First-principles data

crystal & space group & case & method & remark & result \\
\hline
CaSSeY & #160 & neutral Y self-interstitial, 28-atom cell, from the pure elements & r2SCAN+D3(BJ)-ATM+SOC & doubtful: it includes the strain energy of another functional's geometry & E$_{form}$ 5.33 eV \\
CdHg$_4$Se$_3$Te$_2$(100) surface & #44 & 4.5 Å film & r2SCAN & - & E$_{vac}$ − E$_{CBM}$ 4.10 eV \\
Au$_3$O$_2$Rb$_5$(100) surface & #55 & 7.3 Å film & HISS & - & E$_{vac}$ − E$_{CBM}$ 1.58 eV \\
Sc4SbS3 & P63/mmc & - & HSE06 & - & electronic density of states near the Fermi level (within about 0.4 eV) 0.400 states/eV per atom \\
Au$_3$GaSn & #11 & - & r2SCAN & - & electronic density of states near the Fermi level (within about 0.2 eV) 0.329 states/eV per atom \\
Pb$_5$S$_3$SnTe$_3$ & #8 & - & LDA & - & theoretical E$_{gap}$ 0.44 eV \\
KPZn(11$\bar{2}$0) surface & #194 & 4.0 Å film & r2SCAN & - & E$_{vac}$ − E$_{CBM}$ 1.46 eV \\
AlMn$_2$Zn & #123 & - & r2SCAN & - & net magnetization 1.53 μB/atom \\
C$_3$N$_6$Y$_2$ & #12 & As at the C position (site 2 of 2), 1 in 9 & PBEsol & - & net magnetic moment of the simulation cell (spin only) 1 μB; largest local spin magnetic moment μ$_{spin}$ 0.239 μB \\
CoO$_3$Te(001) surface & #62 & 5.3 Å film & r2SCAN+rVV10 & not the ground state & E$_{vac}$ − E$_{CBM}$ 3.71 eV \\
PdAuIn2 & P-3m1 & (10-10) surface, 7.3 Å film & BLYP & - & electronic density of states near the Fermi level (within about 0.2 eV) 0.449 states/eV per atom \\
AuIn$_4$IrSr$_2$ & #38 & neutral In-on-Au antisite, 32-atom cell, from the pure elements & LAK & doubtful: it includes the strain energy of another functional's geometry & E$_{form}$ 1.01 eV \\